First-principles data

dissociation of adsorbed cyclo[C(C(CH2)(CH3))CHCHC(CH3)CHCH] into cyclo[C(C(CH)(CH3))CHCHC(CH3)CHCH]* and H* on Ru(0001) by harmonic transition-state theory on RPBE//rev-vdW-DF2 -> log10 of the forward rate coefficient in s⁻¹ at 200 °C 9.4, log10 of the forward rate coefficient in s⁻¹ at 300 °C 10.1, log10 of the forward rate coefficient in s⁻¹ at 400 °C 10.5, log10 of the backward rate constant in site⁻¹ s⁻¹ at 300 °C and unit coverages 7.3, log₁₀ of the surface reaction probability per collision from the gas phase at 300 °C -0.3